Q: What does r2SCAN + spin-orbit coupling give for C20H15BrO3S (space group P21, monoclinic)?
A: The spin splitting ΔE_VB is 0.00 meV and the SOC-induced conduction-band spin splitting is 0.00 meV.

Q: What does r2SCAN + spin-orbit coupling give for C26H22N4O2 (space group P-1, triclinic)?
A: The spin splitting ΔE_VB is 0.00 meV, the spin-splitting coefficient α_VB is 0.00 eV Å, the SOC-induced conduction-band spin splitting is 0.00 meV and the spin-splitting coefficient α_CB is 0.00 eV Å.

Q: What does r2SCAN + spin-orbit coupling give for K2Tl2SnCl6 (space group C2/m, monoclinic)?
A: The spin splitting ΔE_VB is 0.00 meV, the spin-splitting coefficient α_VB is 0.00 eV Å, the SOC-induced conduction-band spin splitting is 0.00 meV and the spin-splitting coefficient α_CB is 0.00 eV Å.

Q: What does r2SCAN + spin-orbit coupling give for RbC2N2I3 (space group Pmmn, orthorhombic)?
A: The spin splitting ΔE_VB is 0.00 meV, the spin-splitting coefficient α_VB is 0.00 eV Å, the SOC-induced conduction-band spin splitting is 0.00 meV and the spin-splitting coefficient α_CB is 0.00 eV Å.

Q: What does r2SCAN + spin-orbit coupling give for Mg2PdF8 (space group C2/m, monoclinic)?
A: The spin splitting ΔE_VB is 0.00 meV, the spin-splitting coefficient α_VB is 0.00 eV Å, the SOC-induced conduction-band spin splitting is 0.00 meV and the spin-splitting coefficient α_CB is 0.00 eV Å.

Task: estimate the r2SCAN + spin-orbit coupling result for SrMg2H6 (space group P4/mmm).
Answer: spin splitting ΔE_VB 0.00 meV, spin-splitting coefficient α_VB 0.00 eV Å, SOC-induced conduction-band spin splitting 0.00 meV and spin-splitting coefficient α_CB 0.00 eV Å

Q: What does r2SCAN + spin-orbit coupling give for C9H6N2O5 (space group P-1)?
A: The spin splitting ΔE_VB is 0.00 meV, the spin-splitting coefficient α_VB is 0.00 eV Å, the SOC-induced conduction-band spin splitting is 0.00 meV and the spin-splitting coefficient α_CB is 0.00 eV Å.

Q: What does r2SCAN + spin-orbit coupling give for C15H13NO5 (space group P1)?
A: The spin splitting ΔE_VB is 0.00 meV and the SOC-induced conduction-band spin splitting is 0.00 meV.

Task: estimate the r2SCAN + spin-orbit coupling result for YAg(SO4)2 (space group P21/m, monoclinic).
Answer: spin splitting ΔE_VB 0.00 meV, spin-splitting coefficient α_VB 0.00 eV Å, SOC-induced conduction-band spin splitting 0.00 meV and spin-splitting coefficient α_CB 0.00 eV Å

Q: What does r2SCAN + spin-orbit coupling give for RbCdSbF6 (space group P3)?
A: The spin splitting ΔE_VB is 2 meV, the SOC-induced conduction-band spin splitting is 21 meV and the spin-splitting coefficient α_CB is 0.22 eV Å.

Task: estimate the r2SCAN + spin-orbit coupling result for BaSI (space group C2/m, monoclinic).
Answer: spin splitting ΔE_VB 0.00 meV, spin-splitting coefficient α_VB 0.00 eV Å, SOC-induced conduction-band spin splitting 0.00 meV and spin-splitting coefficient α_CB 0.00 eV Å

Q: What does r2SCAN + spin-orbit coupling give for ordered Sn0.5Ge0.5S2 (space group C2/m, monoclinic)?
A: The spin splitting ΔE_VB is 0.00 meV, the spin-splitting coefficient α_VB is 0.00 eV Å, the SOC-induced conduction-band spin splitting is 0.00 meV and the spin-splitting coefficient α_CB is 0.00 eV Å.

Task: estimate the r2SCAN + spin-orbit coupling result for Y2Ge2O7 (space group P-1, triclinic).
Answer: spin splitting ΔE_VB 0.00 meV, spin-splitting coefficient α_VB 0.00 eV Å, SOC-induced conduction-band spin splitting 0.00 meV and spin-splitting coefficient α_CB 0.00 eV Å

Task: estimate the r2SCAN + spin-orbit coupling result for Rb3AgS2 (space group Ibam, orthorhombic).
Answer: spin splitting ΔE_VB 0.00 meV, spin-splitting coefficient α_VB 0.00 eV Å, SOC-induced conduction-band spin splitting 0.00 meV and spin-splitting coefficient α_CB 0.00 eV Å

Q: What does r2SCAN + spin-orbit coupling give for ZrSnF6 (space group Fm-3m)?
A: The spin splitting ΔE_VB is 0.00 meV, the spin-splitting coefficient α_VB is 0.00 eV Å, the SOC-induced conduction-band spin splitting is 0.00 meV and the spin-splitting coefficient α_CB is 0.00 eV Å.

Task: estimate the r2SCAN + spin-orbit coupling result for C6H16CaN14O10 (space group P-1, triclinic).
Answer: spin splitting ΔE_VB 0.00 meV, spin-splitting coefficient α_VB 0.00 eV Å, SOC-induced conduction-band spin splitting 0.00 meV and spin-splitting coefficient α_CB 0.00 eV Å